Relaxed structures from a DFT study of interstitial H in amorphous In-Sn-Zn oxide (In:Sn:Zn = 4:1:1)

They can include metastable forms and reference structures, such as a clean host or a free molecule. Learned potentials proposed many of the starting structures, and made any amorphous part.

A periodic cell (HIn40O90Sn10Zn10, charge +1), relaxed in r2SCAN:
151
Lattice="12.4676 0 0 0 12.4676 0 0 0 12.4676" pbc="T T T"
In 6.727 0.002 0.15
O 4.511 0.056 0.692
Sn 4.151 2.105 0.74
O 1.151 7.347 0.785
O 2.027 1.883 0.906
In 10.539 3.529 0.974
O 0.045 12.056 1.004
O 3.69 4.171 1.091
O 2.777 10.52 1.136
O 6.774 10.618 1.112
O 9.672 9.211 1.162
Sn 10.812 10.852 1.19
O 6.778 4.438 1.341
O 12.182 4.868 1.547
In 1.051 9.493 1.514
O 8.986 6.709 1.558
In 6.219 8.595 1.59
In 1.647 3.927 1.792
O 7.641 0.701 1.936
O 11.164 1.86 2.01
In 0.678 0.919 2.449
Zn 9.492 1.107 2.437
In 4.9 5.267 2.381
Zn 1.95 6.812 2.441
O 3.83 7.021 2.451
O 4.717 2.171 2.635
In 4.031 11.415 2.619
Sn 8.011 5.346 2.686
O 9.715 4.272 2.849
O 11.974 10.159 2.795
O 9.745 11.621 2.846
O 6.429 6.636 2.931
O 11.463 7.371 2.931
Sn 9.617 8.171 2.902
O 5.014 9.546 2.956
In 7.564 11.142 2.978
O 7.745 8.996 3.227
In 6.563 1.773 3.447
O 1.383 2.665 3.398
O 1.653 8.553 3.37
O 2.608 0.266 3.526
O 1.393 5.379 3.626
In 11.631 5.39 3.573
O 5.753 12.12 3.777
O 7.283 3.921 4.125
In 3.657 8.432 4.12
O 4.127 4.379 4.165
O 8.886 6.654 4.189
O 8.567 1.543 4.255
In 3.361 2.17 4.269
In 12.403 8.437 4.545
In 11.182 11.27 4.479
O 0.083 0.435 4.574
O 10.233 9.202 4.701
In 6.966 7.647 4.794
O 3.393 10.497 4.815
O 11.455 3.761 4.895
In 9.301 3.452 5.011
Zn 0.376 2.39 5.246
Sn 2.555 5.136 5.335
O 7.582 11.026 5.284
O 5.34 2.029 5.359
In 5.41 10.679 5.432
In 1.861 11.782 5.398
O 11.788 6.618 5.542
O 3.095 7.024 5.545
In 5.778 4.106 5.71
O 5.307 8.588 5.669
O 0.311 10.206 5.702
O 2.208 3.122 5.823
In 8.216 0.43 5.985
O 6.417 6.053 6.046
In 9.826 7.038 6.125
O 10.088 11.827 6.262
O 9.547 4.985 6.495
In 9.004 9.976 6.474
O 8.088 8.113 6.556
O 2.917 0.626 6.717
O 9.303 2.082 6.782
O 4.08 4.821 6.843
In 11.683 4.713 6.862
O 1.299 5.244 7.031
In 4.679 6.926 7.077
In 4.962 0.977 7.178
O 12.037 2.639 7.293
O 5.167 11.323 7.392
O 10.464 8.669 7.496
In 10.961 0.877 7.598
O 7.042 3.804 7.555
Zn 7.651 5.734 7.64
O 0.268 12.316 7.604
O 7.052 0.79 7.718
H 11.339 8.332 7.942
In 0.167 10.247 7.863
In 2.718 3.581 7.967
O 2.255 10.689 8.195
O 3.157 7.73 8.335
Sn 8.188 2.355 8.498
O 4.536 2.522 8.534
O 8.247 10.316 8.476
In 2.053 0.325 8.647
O 0.128 8.296 8.615
O 5.938 6.287 8.726
In 1.392 6.509 8.768
O 9.062 6.478 8.789
Zn 8.843 8.393 8.856
Zn 5.692 4.212 9.038
O 11.807 5.097 8.996
Sn 3.543 9.505 9.061
O 9.585 0.729 9.246
O 1.555 2.332 9.181
In 6.324 11.143 9.151
Zn 12.091 3.082 9.264
O 9.708 3.363 9.433
O 2.745 5.029 9.471
O 5.431 9.211 9.549
O 11.529 10.742 9.7
O 6.974 2.647 10.064
Sn 10.023 5.262 10.126
O 4.552 12.21 10.084
In 9.329 11.163 10.191
Zn 5.13 1.668 10.296
In 5.722 7.089 10.624
In 11.721 8.683 10.582
O 9.491 9.011 10.617
O 1.758 0.049 10.809
O 11.928 1.689 10.827
O 0.906 7.059 10.755
O 7.412 11.872 10.765
Zn 9.96 1.859 10.922
O 2.758 9.605 10.885
O 5.641 4.772 10.992
In 1.496 2.243 11.323
O 3.619 2.568 11.292
In 12.244 12.005 11.319
In 3.518 4.828 11.393
O 8.4 5.402 11.354
O 10.826 6.889 11.415
O 11.214 4.358 11.59
O 3.977 6.853 11.695
Zn 2.424 7.896 11.753
In 3.319 11.436 11.758
Sn 7.219 3.755 11.883
O 10.171 11.913 12.023
O 1.478 4.391 12.076
Sn 0.04 5.87 12.179
In 8.908 7.628 12.16
O 6.818 7.861 12.214
O 12.205 9.819 12.302
O 6.025 2.067 12.362
O 8.929 2.674 12.356

A periodic cell (HIn40O90Sn10Zn10, charge +1), relaxed in HSE06:
151
Lattice="12.4676 0 0 0 12.4676 0 0 0 12.4676" pbc="T T T"
In 6.731 12.465 0.154
O 4.519 0.053 0.691
Sn 4.163 2.099 0.738
O 1.137 7.34 0.791
O 2.041 1.876 0.895
In 10.538 3.538 0.983
O 0.009 12.087 0.998
O 3.688 4.157 1.094
O 2.724 10.582 1.148
O 6.827 10.628 1.119
O 9.687 9.211 1.181
Sn 10.819 10.85 1.192
O 6.781 4.448 1.335
O 12.195 4.87 1.546
In 1.05 9.486 1.524
O 8.954 6.737 1.565
In 6.27 8.621 1.578
In 1.647 3.912 1.773
O 7.636 0.705 1.944
O 11.161 1.884 2.021
In 0.679 0.918 2.439
In 4.893 5.264 2.38
Zn 9.493 1.109 2.452
Zn 1.914 6.805 2.464
O 3.792 6.977 2.476
O 4.729 2.165 2.626
In 4.029 11.409 2.618
Sn 8.002 5.355 2.682
O 9.711 4.302 2.839
O 11.985 10.174 2.792
O 9.759 11.625 2.847
O 6.421 6.631 2.929
Sn 9.611 8.173 2.909
O 4.966 9.516 2.863
O 11.446 7.367 2.95
In 7.585 11.152 2.986
O 7.743 9.004 3.232
O 1.392 2.657 3.375
O 1.641 8.553 3.382
O 2.628 0.277 3.528
In 6.555 1.753 3.457
O 1.385 5.356 3.644
In 11.638 5.389 3.574
O 5.759 12.089 3.772
O 7.295 3.939 4.132
In 3.665 8.422 4.097
In 3.365 2.187 4.247
O 4.13 4.375 4.165
O 8.873 6.665 4.182
O 8.547 1.557 4.267
In 12.394 8.444 4.55
In 11.193 11.268 4.482
O 0.101 0.42 4.558
O 10.24 9.213 4.694
In 6.963 7.639 4.788
O 3.415 10.494 4.788
O 11.447 3.765 4.891
In 9.295 3.466 5.012
Zn 0.38 2.396 5.227
O 5.329 2.041 5.348
Sn 2.56 5.132 5.334
O 7.597 11.042 5.287
In 5.421 10.681 5.439
In 1.884 11.775 5.366
O 11.786 6.629 5.54
O 3.12 7.01 5.528
O 5.31 8.598 5.633
In 5.781 4.117 5.702
O 0.326 10.21 5.712
O 2.216 3.121 5.813
In 8.233 0.438 5.992
O 6.396 6.067 6.052
In 9.826 7.04 6.103
O 10.093 11.828 6.258
O 9.566 5 6.481
O 8.101 8.118 6.528
In 8.999 9.981 6.477
O 2.915 0.585 6.728
O 9.316 2.094 6.779
O 4.077 4.815 6.836
In 11.681 4.707 6.858
O 1.294 5.243 7.024
In 4.663 6.922 7.073
In 4.965 0.992 7.162
O 12.033 2.638 7.295
O 5.227 11.37 7.37
O 7.048 3.825 7.549
O 10.454 8.65 7.489
In 10.955 0.881 7.603
O 0.245 12.307 7.645
O 7.062 0.848 7.683
Zn 7.632 5.76 7.652
H 11.323 8.344 7.938
In 0.186 10.247 7.88
In 2.725 3.581 7.962
O 3.128 7.717 8.322
O 2.261 10.675 8.252
Sn 8.189 2.375 8.483
O 4.534 2.515 8.526
O 8.246 10.314 8.482
In 2.037 0.317 8.639
O 0.12 8.308 8.638
O 5.911 6.294 8.734
In 1.371 6.494 8.771
O 9.045 6.473 8.815
Zn 8.869 8.396 8.864
Zn 5.703 4.2 9.038
O 11.794 5.095 8.991
Sn 3.503 9.454 9.113
O 9.585 0.737 9.241
O 1.578 2.322 9.177
In 6.3 11.117 9.167
Zn 12.12 3.089 9.256
O 9.693 3.378 9.43
O 2.72 5.012 9.469
O 5.399 9.208 9.524
O 11.53 10.737 9.719
O 6.983 2.658 10.057
Sn 10.018 5.262 10.131
O 4.563 12.196 10.114
In 9.321 11.166 10.194
Zn 5.135 1.659 10.293
In 5.735 7.045 10.646
In 11.719 8.693 10.601
O 9.498 9.012 10.628
O 1.748 0.04 10.805
O 11.943 1.699 10.825
O 0.902 7.041 10.759
O 7.401 11.849 10.768
Zn 9.969 1.894 10.9
O 2.78 9.585 10.94
O 5.644 4.761 10.998
In 1.511 2.224 11.317
O 3.625 2.563 11.299
In 12.229 12.014 11.32
In 3.512 4.806 11.381
O 8.402 5.395 11.359
O 10.831 6.89 11.418
O 11.203 4.373 11.603
O 3.974 6.821 11.671
Zn 2.422 7.861 11.777
In 3.306 11.447 11.767
Sn 7.225 3.751 11.885
O 10.172 11.885 12.022
O 1.475 4.382 12.075
Sn 0.04 5.863 12.178
In 8.921 7.631 12.164
O 6.83 7.868 12.2
O 12.21 9.818 12.321
O 6.032 2.062 12.358
O 8.937 2.692 12.353

A periodic cell (HIn40O90Sn10Zn10, charge +1), relaxed in r2SCAN:
151
Lattice="12.4676 0 0 0 12.4676 0 0 0 12.4676" pbc="T T T"
In 6.747 0.004 0.171
O 4.526 0.049 0.69
Sn 4.164 2.092 0.764
O 1.139 7.34 0.806
O 2.047 1.85 0.937
In 10.55 3.495 1.018
O 0.064 12.03 1.01
O 3.696 4.163 1.124
O 2.824 10.499 1.099
O 9.668 9.2 1.188
O 6.795 10.629 1.154
Sn 10.796 10.852 1.201
O 6.802 4.434 1.383
In 1.051 9.542 1.476
O 12.197 4.826 1.591
O 9.011 6.698 1.578
In 6.296 8.611 1.637
In 1.66 3.885 1.832
O 7.644 0.711 1.963
O 11.18 1.828 2.044
In 4.924 5.237 2.419
In 0.694 0.875 2.484
Zn 9.496 1.1 2.481
Zn 1.915 6.812 2.452
O 3.796 6.941 2.62
In 4.059 11.419 2.599
O 4.704 2.182 2.67
Sn 8.035 5.355 2.724
O 11.957 10.144 2.779
O 9.719 4.25 2.882
O 11.502 7.335 2.933
Sn 9.656 8.16 2.93
O 9.741 11.614 2.873
O 6.441 6.64 2.953
O 5.036 9.549 2.975
In 7.576 11.153 3.02
O 1.679 8.613 3.288
O 7.769 8.992 3.265
O 1.403 2.626 3.448
In 6.558 1.789 3.466
O 2.621 0.21 3.552
O 1.397 5.352 3.645
In 11.624 5.37 3.611
O 5.75 12.126 3.802
In 3.646 8.459 4.102
O 7.273 3.943 4.162
O 4.128 4.411 4.218
O 8.93 6.647 4.218
O 8.552 1.563 4.272
In 3.361 2.113 4.32
In 0.011 8.402 4.52
In 11.185 11.231 4.493
O 0.093 0.405 4.592
O 10.262 9.153 4.703
In 7.024 7.62 4.823
O 11.459 3.741 4.929
O 3.404 10.454 4.872
In 9.293 3.47 5.048
Zn 0.38 2.355 5.284
O 7.564 11.01 5.308
O 5.329 2.05 5.394
Sn 2.528 5.128 5.354
In 5.413 10.636 5.444
O 2.54 7.199 5.482
In 1.853 11.718 5.459
O 11.842 6.61 5.564
O 5.25 8.468 5.672
O 0.316 10.168 5.654
In 5.764 4.126 5.757
O 2.253 3.125 5.866
In 8.186 0.448 5.989
O 6.519 6.032 6.113
In 9.955 7.193 6.196
O 10.054 11.862 6.23
H 2.583 7.486 6.429
O 9.577 5.061 6.487
In 8.975 10.016 6.549
O 8.113 8.111 6.586
O 2.895 0.625 6.726
O 9.308 2.1 6.794
O 4.056 5.031 6.811
In 11.671 4.694 6.888
O 1.295 5.202 7.061
In 4.95 0.963 7.206
O 12.053 2.608 7.302
In 4.977 6.972 7.285
O 5.195 11.337 7.37
O 10.525 8.933 7.507
In 10.937 0.861 7.596
O 7.079 3.802 7.575
Zn 7.861 5.652 7.617
O 0.182 12.217 7.578
O 7.047 0.82 7.712
In 12.366 10.103 7.8
In 2.762 3.594 7.987
O 3.107 7.662 8.026
O 2.172 10.663 8.085
Sn 8.197 2.331 8.523
O 4.579 2.574 8.517
O 8.173 10.298 8.544
In 1.943 0.262 8.614
In 1.341 6.433 8.818
O 9.213 6.502 8.78
O 0.458 8.387 8.819
O 6.116 6.233 8.856
Zn 9.014 8.423 8.865
O 11.852 5.051 9.029
Sn 3.314 9.382 8.988
Zn 5.786 4.187 9.113
O 1.596 2.305 9.185
In 6.228 11.021 9.192
O 9.561 0.743 9.263
Zn 12.142 3.044 9.266
O 9.706 3.375 9.447
O 5.249 9.09 9.374
O 2.82 5.043 9.479
O 11.456 10.77 9.726
O 6.973 2.649 10.091
O 4.569 12.209 10.098
Sn 10.055 5.257 10.16
In 9.291 11.162 10.222
Zn 5.135 1.657 10.3
In 11.753 8.675 10.56
In 5.768 7.006 10.741
O 9.516 9.009 10.663
O 1.75 0.008 10.797
O 11.943 1.674 10.824
O 0.967 6.918 10.816
O 7.355 11.813 10.785
Zn 9.983 1.876 10.931
O 2.727 9.556 10.873
O 5.638 4.75 11.074
In 1.518 2.189 11.339
O 3.636 2.546 11.31
O 8.39 5.409 11.346
In 12.225 11.978 11.319
In 3.5 4.805 11.431
O 10.863 6.878 11.428
O 11.201 4.34 11.64
In 3.34 11.41 11.722
O 3.987 6.83 11.762
Zn 2.419 7.862 11.785
Sn 7.239 3.745 11.928
O 1.477 4.324 12.11
O 10.145 11.929 12.06
Sn 0.046 5.828 12.231
In 8.952 7.629 12.184
O 6.855 7.889 12.248
O 12.192 9.812 12.291
O 6.044 2.07 12.406
O 8.942 2.664 12.377

A periodic cell (HIn40O90Sn10Zn10, charge +1), relaxed in HSE06:
151
Lattice="12.4676 0 0 0 12.4676 0 0 0 12.4676" pbc="T T T"
In 6.733 12.407 0.17
O 4.514 0.013 0.688
Sn 4.161 2.055 0.764
O 1.183 7.315 0.799
O 2.051 1.837 0.931
O 0.017 12.114 0.973
In 10.558 3.513 1.052
O 3.683 4.132 1.128
O 2.757 10.526 1.085
O 9.71 9.236 1.243
O 6.861 10.596 1.16
Sn 10.828 10.892 1.213
O 6.807 4.441 1.373
In 1.05 9.477 1.473
O 12.217 4.846 1.593
O 8.996 6.74 1.587
In 6.317 8.605 1.657
In 1.653 3.868 1.811
O 7.63 0.685 1.968
O 11.167 1.861 2.084
In 4.913 5.226 2.411
In 0.689 0.878 2.481
Zn 9.479 1.112 2.497
Zn 1.909 6.79 2.48
O 3.789 6.913 2.641
In 4.02 11.397 2.592
O 4.706 2.184 2.66
Sn 8.027 5.375 2.716
O 12.009 10.206 2.768
O 9.718 4.297 2.875
O 4.977 9.524 2.891
O 9.763 11.631 2.879
O 6.432 6.636 2.958
O 11.493 7.351 2.952
Sn 9.65 8.168 2.962
In 7.598 11.15 3.021
O 1.671 8.593 3.299
O 7.762 8.992 3.287
O 1.4 2.628 3.428
O 2.63 0.235 3.542
In 6.526 1.735 3.473
In 11.644 5.388 3.621
O 1.396 5.335 3.674
O 5.739 12.091 3.776
In 3.653 8.447 4.098
O 7.291 4.022 4.197
O 4.133 4.43 4.225
O 8.916 6.667 4.224
O 8.504 1.609 4.275
In 3.353 2.152 4.296
In 0.013 8.419 4.532
In 11.206 11.246 4.492
O 0.109 0.411 4.583
O 10.281 9.181 4.687
In 7.012 7.607 4.843
O 3.411 10.46 4.826
O 11.434 3.771 4.937
In 9.269 3.516 5.058
Zn 0.375 2.386 5.267
O 7.581 11.042 5.29
O 5.315 2.1 5.364
Sn 2.544 5.149 5.376
In 5.417 10.644 5.426
In 1.872 11.726 5.419
O 2.546 7.203 5.483
O 11.833 6.64 5.567
O 5.257 8.497 5.646
O 0.326 10.187 5.658
In 5.756 4.192 5.757
O 2.257 3.144 5.856
In 8.203 0.471 5.98
O 6.489 6.093 6.202
In 9.953 7.213 6.183
O 10.058 11.886 6.211
H 2.612 7.466 6.434
O 9.582 5.1 6.504
In 8.979 10.044 6.536
O 8.134 8.143 6.566
O 2.877 0.611 6.717
O 9.319 2.128 6.785
O 4.055 5.054 6.831
In 11.657 4.705 6.9
O 1.273 5.205 7.064
In 4.949 1.016 7.15
O 12.044 2.628 7.31
O 5.244 11.447 7.288
In 5.027 7.091 7.428
O 10.527 8.955 7.487
In 10.927 0.887 7.588
O 7.083 3.805 7.573
O 0.138 12.223 7.615
O 7.059 0.874 7.664
Zn 7.856 5.653 7.657
In 12.358 10.112 7.81
In 2.762 3.604 7.977
O 3.049 7.624 8.018
O 2.131 10.661 8.1
Sn 8.199 2.337 8.512
O 4.56 2.556 8.512
O 8.184 10.325 8.524
In 1.917 0.262 8.586
In 1.318 6.425 8.825
O 9.182 6.522 8.833
O 0.444 8.4 8.853
Zn 9.033 8.452 8.856
O 5.213 9.111 8.927
Sn 3.264 9.353 8.946
O 11.814 5.06 9.048
O 6.103 6.169 8.952
Zn 5.776 4.125 9.095
In 6.205 11.007 9.117
O 1.616 2.293 9.179
O 9.561 0.764 9.254
Zn 12.184 3.072 9.262
O 9.661 3.404 9.466
O 2.763 5.006 9.495
O 11.447 10.775 9.74
O 6.979 2.571 10.092
O 4.568 12.15 10.1
Sn 10.005 5.274 10.191
In 9.27 11.185 10.216
Zn 5.126 1.599 10.285
In 11.758 8.704 10.579
O 9.531 9.041 10.66
O 11.958 1.7 10.818
O 0.996 6.901 10.828
O 7.313 11.747 10.77
O 1.734 12.444 10.776
Zn 9.998 1.916 10.908
O 2.879 9.481 10.872
In 6.021 6.636 10.958
O 5.604 4.555 11.112
In 1.532 2.145 11.332
O 3.636 2.491 11.32
O 8.256 5.363 11.297
In 12.199 11.998 11.304
In 3.467 4.752 11.423
O 10.858 6.903 11.445
O 11.142 4.391 11.68
In 3.322 11.383 11.708
O 4.096 6.719 11.773
Zn 2.529 7.771 11.774
Sn 7.245 3.63 11.949
O 1.448 4.293 12.103
O 10.135 11.906 12.055
Sn 0.05 5.831 12.226
In 9.02 7.768 12.246
O 6.918 7.895 12.281
O 12.2 9.82 12.311
O 6.051 2 12.433
O 8.972 2.653 12.399

A periodic cell (HIn40O90Sn10Zn10, charge -1), relaxed in r2SCAN:
151
Lattice="12.4676 0 0 0 12.4676 0 0 0 12.4676" pbc="T T T"
O 6.072 2.038 0.012
In 6.749 12.433 0.181
O 4.523 0.011 0.677
Sn 4.181 2.051 0.814
O 1.199 7.336 0.752
O 2.062 1.833 0.925
In 10.587 3.536 0.979
O 2.741 10.513 1.047
O 0.079 11.981 1.017
O 3.747 4.115 1.145
O 9.664 9.18 1.143
O 6.798 10.588 1.131
Sn 10.825 10.797 1.186
O 6.921 4.157 1.546
O 12.251 4.87 1.549
In 1.056 9.451 1.475
O 8.944 6.727 1.562
In 6.276 8.554 1.557
In 1.68 3.88 1.823
O 7.736 0.646 1.945
O 11.329 1.855 1.885
Zn 9.69 1.044 2.388
Zn 1.942 6.756 2.405
In 0.748 0.858 2.454
In 4.936 5.169 2.487
O 3.807 6.848 2.522
In 4.002 11.298 2.568
O 4.843 2.101 2.703
O 9.811 4.331 2.842
Sn 8.086 5.363 2.753
O 4.87 9.369 2.765
O 11.991 10.12 2.793
O 9.749 11.562 2.829
O 6.453 6.57 2.932
O 11.463 7.365 2.873
Sn 9.613 8.181 2.9
In 7.502 11.14 3.026
In 6.912 2.164 3.107
O 7.715 8.969 3.232
O 1.682 8.513 3.31
O 1.473 2.608 3.425
O 2.619 0.175 3.532
O 1.417 5.34 3.643
In 11.679 5.419 3.577
O 5.618 11.856 3.76
O 9.015 1.731 4.077
In 3.671 8.334 4.105
O 7.364 3.972 4.245
O 4.155 4.312 4.235
O 8.935 6.666 4.217
In 3.408 2.087 4.324
In 12.422 8.464 4.456
In 11.151 11.273 4.476
O 0.086 0.42 4.558
O 10.216 9.176 4.662
H 6.662 1.202 4.794
In 7.027 7.603 4.83
O 11.558 3.822 4.933
O 3.342 10.357 4.864
In 9.428 3.512 5.078
Zn 0.394 2.359 5.259
O 7.5 11 5.323
Sn 2.569 5.097 5.364
In 1.839 11.686 5.402
O 11.867 6.67 5.519
In 5.344 10.641 5.482
O 3.097 6.989 5.571
O 5.341 8.538 5.632
O 0.268 10.197 5.631
In 8.066 0.582 5.72
O 4.999 2.08 5.676
In 5.77 4.018 5.829
O 2.167 3.12 5.878
O 6.444 5.995 6.063
O 9.937 11.937 6.112
In 9.975 7.22 6.174
O 9.623 5.102 6.509
In 8.926 10.064 6.52
O 8.125 8.087 6.604
O 2.794 0.552 6.765
O 9.146 2.094 6.78
O 4.076 4.835 6.892
In 11.738 4.751 6.903
O 1.331 5.266 7.092
In 4.733 6.903 7.073
O 11.95 2.602 7.28
In 4.822 0.886 7.352
In 10.809 0.867 7.509
O 10.485 8.986 7.451
O 4.963 11.116 7.524
Zn 7.74 5.732 7.633
O 0.03 12.194 7.57
O 7.043 3.803 7.656
O 6.943 0.668 7.771
In 12.369 10.067 7.789
In 2.74 3.572 8.007
O 2.077 10.658 8.139
O 3.303 7.807 8.327
Sn 8.108 2.251 8.541
O 8.233 10.324 8.539
In 1.759 0.262 8.592
O 4.531 2.545 8.629
O 0.273 8.259 8.7
O 5.977 6.284 8.76
In 1.552 6.585 8.76
Zn 9.008 8.417 8.819
O 9.108 6.481 8.854
Sn 3.614 9.682 8.874
O 11.797 4.998 9.028
Zn 5.698 4.256 9.114
O 9.539 0.704 9.245
O 1.53 2.313 9.175
In 6.385 11.184 9.178
Zn 12.062 3.007 9.252
O 9.636 3.313 9.469
O 2.848 5.041 9.5
O 5.451 9.259 9.582
O 11.511 10.726 9.756
Sn 10.048 5.201 10.14
O 4.636 12.217 10.098
O 6.968 2.558 10.15
In 9.365 11.127 10.229
Zn 5.131 1.671 10.344
In 11.763 8.624 10.534
In 5.668 7.267 10.556
O 9.532 8.972 10.631
O 1.762 0.034 10.784
O 11.943 1.641 10.827
O 0.991 6.968 10.761
O 2.851 9.623 10.757
O 7.469 11.856 10.824
Zn 9.974 1.819 10.926
O 5.699 4.732 11.087
In 1.53 2.213 11.326
In 12.262 11.962 11.342
O 3.652 2.538 11.359
In 3.583 4.821 11.447
O 10.878 6.84 11.422
O 8.478 5.323 11.45
O 11.271 4.31 11.599
O 4.011 6.865 11.715
Zn 2.465 7.941 11.662
In 3.352 11.419 11.695
Sn 7.266 3.69 11.929
O 1.543 4.339 12.1
In 8.942 7.573 12.13
O 10.186 11.907 12.062
Sn 0.103 5.829 12.167
O 6.856 7.836 12.175
O 12.199 9.756 12.289
O 8.975 2.615 12.403

A periodic cell (HIn40O90Sn10Zn10, charge -1), relaxed in HSE06:
151
Lattice="12.4676 0 0 0 12.4676 0 0 0 12.4676" pbc="T T T"
In 6.758 12.451 0.188
O 4.546 0.027 0.689
Sn 4.209 2.067 0.796
O 1.164 7.324 0.79
O 2.087 1.822 0.913
In 10.565 3.535 0.99
O 0.043 12.019 1.003
O 3.723 4.112 1.126
O 2.723 10.585 1.112
O 6.875 10.598 1.115
O 9.696 9.165 1.169
Sn 10.838 10.791 1.194
O 6.828 4.4 1.377
In 1.075 9.462 1.498
O 12.234 4.855 1.555
O 8.935 6.714 1.558
In 6.306 8.592 1.551
In 1.67 3.869 1.785
O 11.286 1.866 1.911
O 7.709 0.668 1.972
In 0.732 0.864 2.438
Zn 9.643 1.07 2.432
In 4.924 5.208 2.426
Zn 1.934 6.766 2.449
O 3.806 6.897 2.477
In 4.022 11.345 2.603
O 4.821 2.127 2.691
Sn 8.036 5.338 2.716
O 9.763 4.319 2.838
O 4.908 9.417 2.75
O 12.017 10.138 2.795
O 9.783 11.571 2.833
O 11.464 7.343 2.894
Sn 9.619 8.142 2.9
O 6.442 6.576 2.97
In 7.589 11.116 3.001
O 7.737 8.956 3.215
O 1.685 8.528 3.339
In 6.75 1.835 3.416
O 1.427 2.623 3.386
O 2.627 0.227 3.533
In 11.668 5.401 3.584
O 1.399 5.339 3.652
O 5.714 11.933 3.71
In 3.7 8.367 4.077
O 8.949 1.652 4.158
O 7.304 3.882 4.166
O 4.117 4.37 4.188
O 8.919 6.644 4.198
In 3.356 2.158 4.273
O 0.101 0.405 4.548
In 12.415 8.464 4.466
In 11.175 11.261 4.487
O 10.243 9.166 4.646
In 7.027 7.607 4.813
O 3.416 10.426 4.783
O 11.517 3.794 4.915
In 9.381 3.484 5.046
H 6.665 1.101 5.136
Zn 0.379 2.356 5.242
O 7.592 10.979 5.274
Sn 2.557 5.126 5.358
In 5.423 10.669 5.435
In 1.881 11.701 5.378
O 11.854 6.669 5.516
O 3.132 7.005 5.535
O 4.985 2.148 5.573
O 5.354 8.57 5.612
O 0.309 10.2 5.647
O 2.158 3.137 5.847
In 5.754 4.078 5.761
In 8.173 0.512 5.87
O 6.419 6.022 6.049
In 9.966 7.186 6.154
O 10.018 11.888 6.188
O 9.623 5.075 6.464
In 8.947 10.028 6.534
O 8.143 8.072 6.569
O 2.824 0.534 6.762
O 9.241 2.099 6.809
In 11.711 4.711 6.881
O 4.06 4.84 6.869
O 1.295 5.266 7.049
In 4.709 6.916 7.063
In 4.906 0.941 7.246
O 11.992 2.598 7.294
O 10.508 8.96 7.447
O 5.157 11.311 7.382
In 10.872 0.86 7.58
O 7.06 3.822 7.596
Zn 7.723 5.757 7.62
O 0.081 12.176 7.648
O 7.022 0.761 7.8
In 12.368 10.067 7.809
In 2.747 3.534 7.967
O 2.147 10.617 8.191
O 3.216 7.678 8.35
Sn 8.145 2.31 8.526
O 8.209 10.313 8.54
In 1.855 0.222 8.603
O 4.545 2.522 8.582
O 5.97 6.304 8.73
In 1.438 6.494 8.787
O 9.149 6.483 8.8
O 0.323 8.313 8.793
Zn 9.052 8.421 8.833
O 11.814 5.02 9.01
Zn 5.721 4.226 9.063
Sn 3.448 9.479 9.057
O 1.574 2.267 9.171
In 6.31 11.143 9.169
O 9.571 0.728 9.278
Zn 12.137 3.03 9.253
O 9.657 3.358 9.449
O 2.753 4.957 9.485
O 5.348 9.233 9.538
O 11.475 10.73 9.779
O 6.977 2.637 10.114
Sn 10.055 5.233 10.126
O 4.603 12.193 10.135
In 9.319 11.142 10.238
Zn 5.146 1.652 10.316
In 5.696 7.141 10.59
In 11.75 8.658 10.582
O 9.517 8.976 10.651
O 1.744 0.003 10.797
O 11.962 1.674 10.839
O 0.981 6.911 10.793
O 7.411 11.837 10.809
Zn 9.985 1.896 10.909
O 2.789 9.575 10.921
O 5.669 4.761 11.021
In 1.554 2.179 11.32
O 3.661 2.532 11.346
In 12.222 11.989 11.335
In 3.546 4.782 11.401
O 8.444 5.383 11.364
O 10.876 6.856 11.421
O 11.228 4.341 11.611
O 3.992 6.807 11.676
In 3.335 11.434 11.741
Zn 2.436 7.849 11.757
Sn 7.244 3.747 11.903
O 1.51 4.316 12.1
In 8.934 7.571 12.139
O 10.168 11.87 12.074
Sn 0.074 5.817 12.189
O 6.843 7.848 12.171
O 12.216 9.762 12.323
O 6.075 2.056 12.431
O 8.958 2.688 12.374
